Relaxed structures from a DFT study of these cases:
- As on Ga's site with added H near the interface of Al2O3 on As-terminated In0.5Ga0.5As(001)
- As on Ga's site near the interface of Al2O3 on As-terminated In0.5Ga0.5As(001)

They can include metastable forms and reference structures, such as a clean host or a free molecule. Learned potentials proposed many of the starting structures, and made any amorphous part.

A periodic cell (Al58As57Ga23H5In24O81, net moment 1 μB), relaxed in r2SCAN:
248
Lattice="11.849 0 0 0 11.7451 0 -0.5169 -0.4714 31.2563" pbc="T T T"
As 0.936 0.745 0.219
As 7.949 2.08 0.238
As 4.138 4.707 0.192
As 8.123 7.744 0.25
As 10.653 4.839 0.389
H 5.243 5.733 0.386
As 0.674 6.508 0.477
As 3.48 9.366 0.633
As 9.608 9.705 0.626
In 5.804 8.726 1.546
In 11.811 2.765 1.555
Ga 2.658 11.48 1.597
Ga 8.531 0.011 1.73
In 5.728 2.949 1.674
Ga 2.624 5.719 1.882
Ga 9.013 5.945 1.85
In 11.701 8.617 1.868
As 4.116 1.315 3.002
As 10.092 1.391 3.093
As 7.395 4.423 3.101
As 4.189 7.189 3.158
As 7.266 10.182 3.195
As 1.426 4.128 3.284
As 1.402 10.138 3.291
As 10.149 7.293 3.501
In 5.673 -0.067 4.625
Ga 8.701 2.836 4.559
Ga 2.86 2.739 4.658
In 5.717 5.725 4.673
Ga 2.818 8.637 4.651
In 11.594 11.628 4.651
In 11.73 5.653 4.767
Ga 8.667 8.764 4.751
As 1.425 1.316 6.096
As 7.341 1.371 6.069
As 10.033 4.231 6.14
As 7.292 7.239 6.131
As 4.142 10.149 6.104
As 4.184 4.208 6.155
As 1.465 7.194 6.157
As 10.049 10.194 6.193
Ga 8.687 -0.073 7.599
In 5.786 2.78 7.637
In 11.681 2.782 7.588
Ga 2.8 5.7 7.585
Ga 8.672 5.757 7.563
In 5.744 8.723 7.618
In 11.675 8.668 7.605
Ga 2.77 11.591 7.555
As 4.168 1.26 9.038
As 4.151 7.197 9.027
As 10.019 7.216 9.043
As 10.07 1.344 9.077
As 1.418 4.267 9.055
As 7.357 4.298 9.086
As 1.412 10.181 9.05
As 7.349 10.196 9.082
Ga 2.797 2.739 10.45
Ga 2.82 8.707 10.446
Ga 8.742 2.838 10.541
In 11.599 5.716 10.494
In 5.745 5.787 10.531
Ga 8.707 8.721 10.547
In 5.779 -0.113 10.601
In 11.669 -0.117 10.559
As 1.353 7.296 11.83
As 4.182 4.181 11.917
As 1.408 1.392 11.999
As 7.366 1.431 12.04
As 7.325 7.238 12.016
As 4.202 10.066 11.982
As 10.099 10.162 12.048
As 10.11 4.213 12.071
As 2.087 5.113 12.868
Ga 2.801 -0.159 13.301
Ga 8.674 5.708 13.407
Ga 8.776 -0.013 13.482
In -0.164 8.641 13.52
In 5.769 2.841 13.604
In 5.775 8.668 13.592
In -0.096 2.824 13.668
H 3.18 6.496 14.091
As 4.118 1.232 14.831
As 1.429 10.26 14.829
As 10.01 7.105 14.885
As 7.446 10.26 14.892
As 10.137 1.343 15.145
As 7.319 4.424 15.07
As 4.089 7.236 15.094
As 1.433 4.139 15.389
Ga 8.795 8.745 16.32
In 5.665 -0.213 16.365
Ga 2.827 8.939 16.368
Ga 8.707 2.922 16.472
In 11.536 5.742 16.545
In -0.112 -0.245 16.634
Ga 2.746 2.37 16.558
In 5.524 5.655 16.652
As 0.744 7.971 17.534
As 6.581 7.958 17.524
H 8.45 0.319 17.736
As 7.34 1.352 17.772
As 4.567 3.422 17.83
As 2.125 0.407 17.882
As 10.623 9.448 17.943
As 4.681 9.645 17.914
As 9.955 4.504 18.273
H 1.069 7.71 18.992
Al 2.993 3.964 19.457
O 9.61 -0.242 19.752
O 1.393 4.677 19.752
O 6.867 5.901 19.836
Al -0.176 3.749 19.866
Al 6.917 7.85 19.919
O 0.004 1.96 19.963
Al 8.62 5.708 19.988
Al 1.576 1.049 20.127
Al 7.477 1.748 20.2
O 6.942 9.621 20.193
O 4.525 0.387 20.32
O 8.766 7.484 20.414
Al 10.409 1.05 20.509
O 9.143 2.335 20.531
Al 8.332 10.673 20.526
O 3.811 5.183 20.558
Al 5.617 10.835 20.605
Al 4.513 2.013 20.719
O 2.726 2.512 20.675
O 6.129 2.819 20.708
Al 5.466 5.759 20.891
O 7.127 0.173 20.952
Al 2.119 5.859 21.044
O 5.448 7.527 21.092
O 1.137 -0.096 21.347
O 2.626 7.534 21.412
O 11.146 3.868 21.594
O 8.739 4.961 21.616
O 0.378 6.399 21.606
Al 9.846 8.248 21.666
O -0.307 8.901 21.861
O 9.129 9.874 21.889
Al 9.339 3.326 22.025
Al 4.137 8.333 22.011
O 4.726 10.051 22.005
O 10.497 0.742 22.289
O 6.238 5.143 22.416
Al 1.076 7.856 22.405
Al 0.649 10.404 22.403
O 4.425 2.679 22.479
Al 6.187 3.339 22.462
O 1.987 4.771 22.496
Al 0.186 4.992 22.632
O 7.801 2.556 22.654
Al 2.714 3.198 22.714
Al 7.927 5.908 22.927
O 9.296 7.166 22.995
O 1.931 9.396 23.052
Al 9.736 10.854 23.229
Al 11.416 1.847 23.342
O 1.24 2.435 23.304
Al 4.794 10.987 23.57
O 5.892 0.751 23.75
O 10.104 3.002 23.682
O 4.106 7.724 23.716
O 11.406 10.732 23.841
O 8.47 0.026 24.016
Al 7.474 1.484 24.02
O 3.533 0.525 24.108
O 1.24 7.286 24.1
O 7.098 7.073 24.226
O 6.118 3.155 24.313
O 11.443 5.172 24.318
Al 4.637 1.95 24.427
O 8.315 4.861 24.389
O 6.133 10.008 24.361
O 9.058 9.443 24.535
O 3.23 3.303 24.604
Al 8.816 7.721 24.628
Al 2.588 8.563 24.569
Al 5.401 7.191 24.779
O 3.768 9.976 24.846
Al 9.959 4.298 24.904
O -0.024 1.409 25.022
Al 7.712 10.449 24.958
Al 6.683 4.628 25.108
Al 1.535 2.404 25.199
O 5.125 5.486 25.263
Al 0.832 6.054 25.33
Al -0.126 -0.278 25.413
Al 3.022 -0.288 25.665
O 7.902 1.667 25.812
Al 3.614 4.616 25.798
O 2.5 5.91 25.941
O 1.363 10.746 25.941
O 9.578 6.964 25.96
Al 5.317 9.854 25.984
O 0.993 3.714 26.221
O 2.46 1.313 26.275
O 4.943 1.973 26.257
O 5.332 8.095 26.311
O 2.245 8.442 26.326
O 10.32 0.04 26.489
O 9.866 3.457 26.452
Al 9.531 1.668 26.605
O 7.105 10.262 26.594
Al 6.558 2.328 26.765
O 6.824 4.091 26.754
O 0.311 6.696 26.911
O 4.416 11.119 26.873
Al 10.604 7.544 27.235
O 11.155 9.245 27.261
Al 1.148 9.556 27.345
O 3.519 3.856 27.443
Al 3.507 2.037 27.529
Al 2.162 6.983 27.475
Al 1.115 3.664 27.966
Al 5.22 7.622 28.045
Al 10.626 10.815 27.993
Al 9.702 3.709 28.307
Al 6.766 4.846 28.346
O 3.849 6.53 28.25
Al 7.688 10.022 28.257
O 9.385 1.933 28.376
O 6.902 2.022 28.43
O 6.601 6.582 28.417
O 8.402 8.469 28.37
O 0.467 11.125 28.376
O 1.853 2.134 28.605
Al 4.754 11.221 28.64
O 11.365 4.11 28.671
O 1.699 5.294 28.693
O 1.779 8.441 28.664
O 9.05 11.115 28.72
O 8.473 4.914 28.759
O 10.348 6.762 28.829
O 4.711 9.161 28.776
O 4.455 1.34 28.898
Al 3.63 4.891 28.969
O 6.547 11.176 29.013
Al 8.448 6.862 29.087
Al 8.005 0.808 29.209
O 5.431 4.099 29.212
O 2.977 11.038 29.175
Al 1.555 0.462 29.342
Al -0.071 5.741 29.328
Al 3.067 9.276 29.581
Al 5.671 2.356 29.701
H 9.518 9.429 30.453

A periodic cell (Al58As57Ga23H5In24O81, charge +1), relaxed in r2SCAN:
248
Lattice="11.849 0 0 0 11.7451 0 -0.5169 -0.4714 31.2563" pbc="T T T"
As 0.943 0.707 0.228
As 4.15 4.674 0.194
As 7.966 2.054 0.252
As 8.137 7.718 0.26
As 10.662 4.808 0.405
H 5.257 5.698 0.394
As 0.685 6.474 0.499
As 3.491 9.328 0.636
As 9.623 9.678 0.628
In 5.819 8.695 1.541
In -0.026 2.729 1.557
Ga 2.669 11.44 1.601
Ga 8.544 -0.022 1.731
In 5.744 2.911 1.68
Ga 2.648 5.676 1.887
Ga 9.027 5.915 1.861
In 11.71 8.588 1.874
As 4.132 1.274 3.009
As 10.11 1.35 3.095
As 7.411 4.388 3.109
As 4.217 7.145 3.157
As 7.284 10.141 3.197
As 1.457 4.075 3.282
As 1.418 10.099 3.298
As 10.162 7.263 3.511
Ga 8.724 2.797 4.55
Ga 2.838 8.584 4.633
In 5.69 11.632 4.62
Ga 2.881 2.687 4.669
In -0.074 5.623 4.735
In 5.748 5.691 4.685
In 11.611 11.589 4.653
Ga 8.677 8.729 4.759
As 1.454 1.247 6.116
As 7.364 1.325 6.056
As 10.098 4.191 6.102
As 4.168 10.073 6.086
As 4.197 4.179 6.162
As 1.484 7.16 6.158
As 7.33 7.194 6.16
As 10.071 10.151 6.2
Ga 8.782 5.719 7.529
Ga 2.787 11.471 7.545
Ga 8.704 -0.113 7.586
In 5.806 2.734 7.61
In 11.718 2.75 7.573
Ga 2.823 5.678 7.586
In 11.693 8.627 7.609
In 5.746 8.666 7.632
As 4.191 1.155 8.968
As 10.108 1.305 9.05
As 7.456 4.252 8.982
As 1.453 4.237 9.064
As 4.144 7.156 9.079
As 10.096 7.163 9.096
As 1.432 10.083 9.111
As 7.37 10.143 9.07
Ga 2.827 2.635 10.345
In 5.879 5.741 10.403
In -0.158 -0.141 10.548
Ga 8.772 2.798 10.483
Ga 8.72 8.681 10.544
In 11.673 5.655 10.569
Ga 2.814 8.613 10.569
In 5.792 11.576 10.577
As 4.591 3.813 11.569
As 7.446 1.345 11.979
As 1.414 1.418 11.974
As 10.062 4.216 12.049
As 7.296 7.228 12.009
As 4.175 10.08 12.005
As 10.095 10.155 12.027
As 1.293 7.24 12.1
H 3.664 4.675 12.434
Ga 2.779 -0.125 13.309
Ga 8.646 5.724 13.405
Ga 8.796 -0.046 13.455
In 5.92 2.74 13.551
In -0.158 2.835 13.584
In 5.716 8.654 13.586
In 11.592 8.717 13.597
As 2.55 5.785 13.693
As 4.116 1.307 14.774
As 1.381 10.328 14.84
As 9.894 7.184 14.907
As 7.367 10.315 14.875
As 7.283 4.454 15.047
As 10.107 1.394 15.126
As 3.887 7.253 15.086
As 1.23 4.352 15.289
Ga 8.706 8.839 16.323
In 5.603 -0.132 16.375
Ga 2.792 2.576 16.427
Ga 2.752 9.034 16.409
Ga 8.663 2.965 16.469
In -0.157 -0.158 16.627
In 5.472 5.738 16.598
In 11.38 5.901 16.615
As 6.52 8.013 17.513
As 0.672 8.075 17.578
H 8.41 0.353 17.729
As 2.074 0.636 17.764
As 7.309 1.396 17.781
As 4.562 3.548 17.76
As 10.549 9.555 17.939
As 4.648 9.694 17.909
As 9.931 4.512 18.294
H 0.971 7.813 19.039
Al 2.997 3.979 19.448
O 9.581 -0.191 19.753
O 1.393 4.696 19.75
O 6.849 5.926 19.822
Al -0.177 3.781 19.882
Al 6.896 7.87 19.917
O -0.014 1.996 19.966
Al 8.599 5.732 19.998
Al 1.564 1.094 20.079
Al 7.451 1.775 20.226
O 6.931 9.644 20.178
O 4.5 0.375 20.317
O 8.751 7.509 20.403
Al 10.393 1.09 20.515
O 9.121 2.372 20.533
Al 8.32 10.698 20.524
O 2.743 2.513 20.595
O 3.805 5.191 20.562
Al 5.612 10.847 20.628
O 6.066 2.815 20.72
Al 4.471 1.976 20.8
Al 5.454 5.779 20.889
O 7.109 0.191 20.961
Al 2.116 5.869 21.048
O 5.435 7.548 21.088
O 1.137 -0.096 21.265
O 2.621 7.546 21.405
O 11.133 3.9 21.604
O 8.717 4.986 21.621
O 0.373 6.418 21.602
Al 9.837 8.268 21.662
O -0.312 8.922 21.837
O 9.123 9.895 21.879
Al 9.323 3.355 22.035
Al 4.125 8.348 22.02
O 4.728 10.061 22.02
O 10.499 0.776 22.288
O 6.219 5.159 22.412
Al 1.071 7.882 22.392
Al 0.653 10.432 22.365
O 4.379 2.689 22.511
Al 6.157 3.358 22.473
O 1.974 4.797 22.513
O 7.777 2.576 22.644
Al 0.169 5.026 22.644
Al 2.706 3.256 22.832
Al 7.908 5.93 22.939
O 9.288 7.184 22.991
O 1.935 9.422 23.029
Al 9.734 10.867 23.225
O 1.232 2.449 23.336
Al 11.4 1.875 23.36
Al 4.791 10.997 23.587
O 5.883 0.771 23.738
O 10.087 3.031 23.691
O 4.096 7.732 23.718
O 11.412 10.752 23.814
O 8.468 0.043 24.008
Al 7.467 1.499 24.017
O 3.53 0.532 24.129
O 1.223 7.325 24.092
O 7.089 7.1 24.22
O 6.1 3.17 24.316
O 11.438 5.194 24.332
O 8.296 4.878 24.398
O 6.136 10.035 24.375
Al 4.634 1.951 24.456
O 9.064 9.462 24.528
O 3.223 3.319 24.647
Al 8.815 7.74 24.628
Al 2.578 8.587 24.568
Al 5.393 7.202 24.783
Al 9.946 4.327 24.922
O 3.768 9.981 24.852
O -0.051 1.41 25.034
Al 7.72 10.468 24.967
Al 6.672 4.63 25.128
Al 1.507 2.391 25.245
O 5.119 5.498 25.279
Al 0.812 6.111 25.33
Al -0.138 -0.286 25.405
Al 3.02 -0.291 25.681
O 7.895 1.673 25.811
Al 3.607 4.636 25.833
O 2.47 5.909 25.942
O 1.355 10.742 25.932
O 9.579 6.973 25.956
Al 5.325 9.859 25.996
O 2.457 1.306 26.299
O 4.945 1.97 26.273
O 0.971 3.688 26.263
O 5.332 8.101 26.316
O 2.241 8.442 26.326
O 10.307 0.031 26.484
O 9.854 3.467 26.459
Al 9.532 1.671 26.601
O 7.118 10.259 26.601
Al 6.559 2.323 26.785
O 6.817 4.087 26.768
O 0.298 6.717 26.919
O 4.417 11.117 26.885
Al 10.583 7.555 27.254
O 11.15 9.251 27.268
Al 1.142 9.556 27.347
O 3.519 3.857 27.462
Al 2.15 6.984 27.485
Al 3.504 2.037 27.552
Al 1.106 3.656 27.998
Al 5.216 7.618 28.048
Al 10.63 10.823 27.997
O 3.844 6.524 28.247
Al 9.698 3.703 28.315
Al 7.701 10.011 28.264
O 9.387 1.925 28.374
O 6.907 2.017 28.448
Al 6.764 4.846 28.36
O 6.599 6.582 28.426
O 8.423 8.456 28.362
O 0.473 11.132 28.371
O 1.86 2.131 28.634
O 11.357 4.103 28.699
O 1.691 5.296 28.707
O 1.777 8.444 28.667
O 9.058 11.106 28.734
Al 4.759 11.214 28.652
O 8.471 4.91 28.771
O 10.348 6.756 28.845
O 4.712 9.156 28.783
O 4.462 1.334 28.911
Al 3.626 4.891 28.983
O 6.555 11.164 29.018
Al 8.45 6.854 29.099
Al 8.009 0.796 29.216
O 5.434 4.096 29.225
O 2.983 11.032 29.191
Al -0.076 5.735 29.349
Al 1.561 0.453 29.355
Al 3.069 9.269 29.587
Al 5.672 2.353 29.717
H 9.534 9.398 30.455

A periodic cell (Al58As57Ga23H5In24O81, charge +2, net moment 1 μB), relaxed in r2SCAN:
248
Lattice="11.849 0 0 0 11.7451 0 -0.5169 -0.4714 31.2563" pbc="T T T"
As 0.924 0.732 0.233
As 4.154 4.735 0.221
As 7.962 2.076 0.255
As 8.128 7.75 0.266
As 10.663 4.862 0.414
H 5.263 5.759 0.405
As 0.688 6.523 0.495
As 3.478 9.36 0.648
As 9.613 9.712 0.635
In 11.817 2.772 1.546
In 5.816 8.741 1.534
Ga 2.662 11.481 1.594
Ga 8.537 0.017 1.734
In 5.737 2.962 1.666
Ga 2.639 5.744 1.897
Ga 9.023 5.962 1.868
In 11.713 8.636 1.864
As 4.125 1.323 2.994
As 10.098 1.403 3.101
As 7.403 4.432 3.105
As 4.204 7.221 3.176
As 7.271 10.187 3.202
As 1.438 4.132 3.278
As 1.41 10.151 3.301
As 10.162 7.317 3.51
Ga 8.702 2.848 4.549
In 5.681 -0.053 4.606
Ga 2.866 2.738 4.638
In 11.602 11.642 4.645
In 5.74 5.746 4.664
In 11.755 5.671 4.737
Ga 2.826 8.661 4.655
Ga 8.677 8.783 4.745
As 1.438 1.324 6.103
As 7.34 1.379 6.07
As 4.191 4.221 6.129
As 10.06 4.249 6.115
As 7.315 7.251 6.143
As 4.138 10.197 6.117
As 1.479 7.204 6.158
As 10.056 10.209 6.193
Ga 2.815 5.692 7.546
Ga 8.739 5.781 7.53
Ga 8.685 -0.064 7.58
In 5.755 2.777 7.603
In 11.683 2.792 7.559
In 11.685 8.681 7.58
In 5.746 8.76 7.579
Ga 2.773 11.629 7.586
As 7.426 4.244 9.012
As 1.404 4.303 9.038
As 4.137 7.212 9.009
As 4.15 1.334 9.102
As 10.083 1.347 9.052
As 10.06 7.236 9.066
As 1.423 10.167 9.057
As 7.345 10.211 9.074
In 6.079 6.044 10.233
In 11.663 -0.125 10.522
Ga 2.671 2.769 10.462
Ga 8.787 2.826 10.528
In 11.63 5.729 10.518
Ga 2.823 8.71 10.473
Ga 8.735 8.765 10.528
In 5.776 -0.097 10.586
H 4.483 5.317 11.477
As 1.353 7.305 11.902
As 1.364 1.381 12.004
As 7.382 1.438 12.004
As 4.196 10.089 11.967
As 10.08 10.205 12.03
As 10.125 4.221 12.053
As 7.39 7.281 12.053
As 3.954 4.092 12.242
Ga 2.793 -0.153 13.288
Ga 8.705 5.687 13.416
Ga 8.745 -0.012 13.478
In -0.22 8.687 13.498
In -0.183 2.77 13.638
As 2.463 5.658 13.585
In 5.722 8.657 13.559
In 5.907 2.813 13.67
As 4.149 1.232 14.778
As 1.394 10.273 14.78
As 3.968 7.08 14.927
As 9.993 7.132 14.869
As 7.401 10.256 14.874
As 7.365 4.447 15.103
As 10.092 1.331 15.168
As 1.315 4.105 15.367
Ga 2.772 8.883 16.244
Ga 8.754 8.752 16.297
In 5.634 -0.22 16.381
Ga 2.825 2.378 16.506
Ga 8.693 2.912 16.538
In 5.49 5.665 16.607
In 11.464 5.789 16.573
In -0.129 11.49 16.617
As 6.542 7.942 17.477
As 0.721 7.985 17.508
H 8.414 0.302 17.76
As 2.108 0.434 17.803
As 7.304 1.337 17.816
As 4.579 3.48 17.765
As 4.604 9.561 17.795
As 10.589 9.453 17.918
As 9.958 4.483 18.285
H 1.084 7.753 18.959
Al 3.016 3.947 19.444
O 9.629 -0.241 19.737
O 1.409 4.663 19.745
O 6.856 5.907 19.813
O 0.006 1.958 19.94
Al -0.155 3.743 19.883
Al 6.899 7.855 19.899
Al 8.606 5.714 19.992
Al 1.574 1.039 20.073
O 6.935 9.64 20.143
O 4.573 0.333 20.305
Al 7.464 1.747 20.268
O 8.757 7.492 20.393
Al 10.415 1.054 20.51
O 9.141 2.339 20.529
O 2.763 2.448 20.514
O 3.818 5.167 20.549
Al 8.358 10.663 20.508
O 6.067 2.779 20.728
Al 5.681 10.843 20.716
Al 4.474 1.935 20.793
Al 5.462 5.764 20.883
O 7.176 0.159 21.018
Al 2.129 5.841 21.042
O 5.444 7.536 21.078
O 1.143 -0.117 21.288
O 2.635 7.518 21.408
O 11.151 3.864 21.601
O 8.729 4.961 21.61
O 0.385 6.389 21.596
Al 9.85 8.236 21.663
O -0.301 8.892 21.84
O 9.132 9.861 21.875
Al 9.334 3.328 22.03
Al 4.134 8.327 22.027
O 4.752 10.039 22.048
O 10.509 0.752 22.286
O 6.225 5.137 22.402
Al 1.083 7.854 22.392
Al 0.658 10.402 22.377
O 4.36 2.668 22.501
Al 6.151 3.337 22.473
O 1.987 4.775 22.51
O 7.779 2.556 22.634
Al 0.18 4.999 22.642
Al 2.718 3.256 22.897
Al 7.913 5.902 22.934
O 9.29 7.156 22.988
O 1.947 9.396 23.031
Al 9.733 10.834 23.227
Al 11.407 1.851 23.362
O 1.24 2.437 23.359
Al 4.792 10.977 23.615
O 5.886 0.757 23.732
O 10.092 3.008 23.687
O 4.105 7.714 23.725
O 11.411 10.722 23.82
O 8.476 0.02 24.013
Al 7.477 1.475 24.009
O 3.537 0.513 24.149
O 1.23 7.301 24.093
O 7.092 7.075 24.219
O 6.095 3.156 24.313
O 11.445 5.171 24.33
O 8.299 4.853 24.392
O 6.142 10.025 24.397
Al 4.643 1.929 24.472
O 9.062 9.438 24.528
Al 8.815 7.716 24.625
Al 2.583 8.566 24.575
O 3.237 3.304 24.673
Al 5.401 7.188 24.794
Al 9.951 4.306 24.917
O 3.77 9.96 24.869
O -0.057 1.383 25.039
Al 7.728 10.452 24.984
Al 6.675 4.614 25.129
Al 1.495 2.364 25.269
O 5.124 5.485 25.288
Al 0.811 6.094 25.334
Al -0.144 -0.314 25.41
Al 3.019 -0.311 25.699
O 7.9 1.661 25.804
Al 3.617 4.626 25.853
O 1.352 10.725 25.942
O 2.467 5.887 25.952
O 9.578 6.952 25.955
Al 5.331 9.845 26.016
O 2.457 1.286 26.316
O 4.95 1.952 26.284
O 0.964 3.664 26.28
O 5.341 8.086 26.328
O 2.236 8.422 26.332
O 10.302 0.009 26.489
O 9.856 3.452 26.456
Al 9.536 1.654 26.599
O 7.123 10.253 26.618
Al 6.567 2.308 26.784
O 6.819 4.073 26.771
O 0.294 6.697 26.926
O 4.42 11.101 26.9
Al 10.579 7.539 27.253
O 11.147 9.235 27.27
Al 1.138 9.537 27.352
O 3.524 3.843 27.477
Al 2.148 6.966 27.492
Al 3.506 2.023 27.564
Al 1.101 3.642 28.014
Al 10.627 10.806 28.003
Al 5.216 7.605 28.06
Al 9.696 3.693 28.307
O 3.844 6.511 28.252
Al 7.699 10.002 28.282
O 9.389 1.914 28.373
O 6.911 2.002 28.446
Al 6.762 4.83 28.366
O 6.598 6.566 28.442
O 8.418 8.446 28.372
O 0.468 11.114 28.384
O 1.861 2.121 28.647
O 11.351 4.093 28.711
O 1.689 5.283 28.717
O 1.775 8.428 28.675
O 9.059 11.096 28.748
Al 4.759 11.204 28.667
O 8.47 4.895 28.777
O 10.34 6.746 28.845
O 4.71 9.142 28.797
O 4.462 1.323 28.924
Al 3.626 4.882 28.994
O 6.555 11.155 29.038
Al 8.445 6.842 29.101
Al 8.016 0.79 29.219
O 5.433 4.08 29.238
O 2.979 11.025 29.198
Al -0.082 5.73 29.347
Al 1.555 0.443 29.358
Al 3.062 9.262 29.59
Al 5.681 2.339 29.713
H 9.515 9.434 30.461

A periodic cell (Al58As57Ga23H5In24O81, charge +2, net moment 1 μB), relaxed in r2SCAN:
248
Lattice="11.849 0 0 0 11.7451 0 -0.5169 -0.4714 31.2563" pbc="T T T"
As 0.913 0.705 0.221
As 7.949 2.037 0.238
As 4.119 4.656 0.19
As 8.139 7.686 0.253
As 10.624 4.8 0.384
H 5.206 5.699 0.405
As 0.643 6.466 0.45
As 9.586 9.672 0.622
As 3.98 9.897 0.649
In 11.778 2.736 1.55
Ga 8.521 -0.02 1.729
In 5.732 2.929 1.655
In 5.963 8.589 1.683
Ga 2.599 11.631 1.734
Ga 2.566 5.638 1.846
Ga 9.019 5.905 1.869
In 11.664 8.566 1.85
As 4.134 1.352 3.072
As 10.07 1.368 3.093
As 7.381 4.404 3.09
As 4.103 7.184 3.09
As 1.389 4.084 3.297
As 1.396 10.084 3.252
As 7.306 10.175 3.266
As 10.138 7.27 3.517
Ga 8.676 2.816 4.562
In 5.713 5.742 4.631
In 11.586 11.599 4.626
Ga 2.839 2.74 4.7
Ga 2.796 8.624 4.659
In 5.654 11.64 4.662
In 11.707 5.623 4.775
Ga 8.686 8.745 4.798
As 1.417 1.256 6.101
As 7.322 1.354 6.071
As 4.169 4.243 6.132
As 10 4.21 6.142
As 1.442 7.174 6.149
As 7.281 7.22 6.142
As 4.124 10.101 6.119
As 10.067 10.181 6.211
Ga 8.668 -0.094 7.595
In 11.646 2.734 7.552
In 5.755 2.783 7.607
Ga 2.786 5.702 7.58
Ga 8.659 5.736 7.591
In 11.659 8.635 7.622
In 5.723 8.681 7.644
Ga 2.741 11.518 7.583
As 4.135 1.247 8.997
As 1.373 4.249 8.998
As 10.054 1.315 9.063
As 7.311 4.282 9.082
As 4.132 7.15 9.055
As 10.019 7.195 9.089
As 1.403 10.082 9.109
As 7.327 10.177 9.075
Ga 2.694 2.684 10.363
Ga 8.705 2.811 10.491
In 11.602 5.656 10.514
Ga 2.791 8.579 10.533
In 11.625 11.565 10.536
In 5.731 -0.131 10.568
In 5.694 5.722 10.574
Ga 8.658 8.701 10.567
As 1.352 1.369 11.941
As 4.106 4.027 11.871
As 7.357 1.396 11.982
As 10.012 4.231 12.023
As 1.407 7.058 12.01
As 7.231 7.255 12.039
As 4.142 10.07 11.96
As 10.085 10.116 12.053
Ga 2.749 -0.15 13.277
Ga 8.776 0.004 13.447
As 2.929 5.552 13.396
Ga 8.615 5.747 13.401
In -0.197 2.817 13.515
In -0.152 8.611 13.546
In 5.814 2.825 13.551
In 5.729 8.775 13.614
H 2.715 7.644 14.484
As 4.171 1.197 14.751
As 1.327 10.356 14.818
As 9.957 7.143 14.884
As 7.452 10.32 14.887
As 1.413 4.235 15.038
As 7.203 4.543 15.034
As 10.043 1.479 15.088
As 3.941 7.816 15.359
Ga 2.827 2.478 16.336
Ga 8.768 8.802 16.319
In 5.76 -0.092 16.392
In 11.561 -0.143 16.544
Ga 8.667 3.104 16.454
In -0.216 5.906 16.472
In 5.318 5.854 16.538
Ga 2.752 9.589 16.753
As 6.558 8.038 17.549
As 0.746 8.162 17.586
As 1.998 0.536 17.695
H 8.5 0.503 17.729
As 4.534 3.59 17.656
As 7.368 1.515 17.767
As 10.556 9.55 17.935
As 4.861 9.85 18.1
As 10.074 4.566 18.211
H 0.919 7.79 19.046
Al 3.031 3.949 19.416
O 9.594 -0.22 19.745
O 1.43 4.667 19.744
O 6.92 5.876 19.807
O 0.032 1.945 19.927
Al -0.129 3.733 19.86
Al 6.963 7.818 19.94
Al 8.68 5.7 19.968
Al 1.614 1.023 20.051
Al 7.461 1.762 20.216
O 6.999 9.56 20.264
O 4.441 0.315 20.403
O 8.821 7.464 20.391
Al 10.422 1.06 20.485
O 9.149 2.349 20.503
O 2.776 2.461 20.492
O 3.845 5.141 20.544
Al 8.336 10.672 20.53
Al 5.589 10.763 20.533
O 6.048 2.778 20.712
Al 4.465 1.921 20.832
O 7.09 0.159 20.871
Al 5.505 5.716 20.854
Al 2.153 5.829 21.036
O 5.477 7.476 21.082
O 1.167 -0.138 21.257
O 2.655 7.501 21.409
O 11.177 3.839 21.588
O 8.771 4.951 21.599
O 0.401 6.381 21.595
Al 9.876 8.241 21.655
O -0.273 8.882 21.832
O 9.175 9.875 21.873
Al 9.351 3.313 22.01
Al 4.173 8.284 22.012
O 4.749 9.991 22
O 10.525 0.756 22.267
O 6.259 5.112 22.394
Al 1.103 7.839 22.396
Al 0.686 10.388 22.355
O 4.371 2.665 22.519
Al 6.17 3.319 22.46
O 2 4.771 22.513
O 7.792 2.533 22.608
Al 0.19 4.989 22.626
Al 2.729 3.255 22.892
Al 7.942 5.89 22.914
O 9.31 7.154 22.98
O 1.95 9.379 23.045
Al 9.77 10.855 23.203
Al 11.424 1.849 23.342
O 1.26 2.42 23.351
Al 4.808 10.952 23.543
O 5.902 0.737 23.711
O 10.101 2.994 23.673
O 4.118 7.688 23.722
O 11.442 10.731 23.801
O 8.489 0.011 23.985
Al 7.487 1.463 23.989
O 3.552 0.488 24.123
O 1.247 7.279 24.104
O 7.113 7.056 24.212
O 6.122 3.131 24.305
O -0.388 5.15 24.321
Al 4.657 1.904 24.444
O 8.319 4.839 24.378
O 6.152 10.002 24.357
O 9.087 9.43 24.53
Al 8.832 7.709 24.611
Al 2.6 8.543 24.572
O 3.246 3.291 24.671
Al 5.422 7.171 24.777
O 3.785 9.94 24.849
Al 9.964 4.289 24.899
Al 7.738 10.435 24.943
O -0.052 1.386 25.032
Al 6.695 4.6 25.107
Al 1.51 2.356 25.252
O 5.143 5.468 25.278
Al 0.832 6.055 25.33
Al -0.119 -0.317 25.392
Al 3.034 -0.333 25.668
O 7.92 1.639 25.787
Al 3.64 4.609 25.839
O 9.593 6.935 25.941
O 1.365 10.709 25.943
O 2.492 5.873 25.953
Al 5.34 9.833 25.974
O 2.466 1.266 26.293
O 4.962 1.922 26.264
O 0.983 3.662 26.265
O 5.356 8.075 26.313
O 2.254 8.408 26.35
O 9.872 3.434 26.441
O 10.325 -0.01 26.475
Al 9.557 1.635 26.573
O 7.128 10.25 26.583
Al 6.581 2.285 26.754
O 6.829 4.05 26.75
O 0.313 6.662 26.934
O 4.423 11.072 26.886
Al 10.598 7.517 27.228
O 11.165 9.208 27.269
Al 1.151 9.521 27.352
Al 3.522 1.999 27.533
O 3.544 3.819 27.462
Al 2.17 6.938 27.485
Al 1.112 3.62 27.998
Al 5.234 7.58 28.035
Al 10.634 10.783 27.983
Al 7.699 9.992 28.244
Al 9.706 3.671 28.285
Al 6.771 4.795 28.346
O 3.859 6.49 28.256
O 9.399 1.892 28.352
O 6.916 1.986 28.424
O 6.609 6.533 28.413
O 8.395 8.431 28.362
O 0.472 11.089 28.388
O 1.866 2.096 28.628
Al 4.768 11.19 28.644
O 11.36 4.076 28.689
O 1.707 5.259 28.702
O 1.78 8.395 28.704
O 9.064 11.075 28.726
O 8.479 4.872 28.754
O 10.334 6.732 28.819
O 4.715 9.103 28.797
O 4.464 1.298 28.906
Al 3.642 4.85 28.978
O 6.557 11.138 29.012
Al 8.441 6.816 29.054
Al 8.026 0.774 29.192
O 5.443 4.059 29.233
O 2.979 10.995 29.181
Al 1.56 0.427 29.344
Al -0.071 5.723 29.287
Al 3.078 9.236 29.558
Al 5.687 2.312 29.693
H 9.475 9.394 30.444
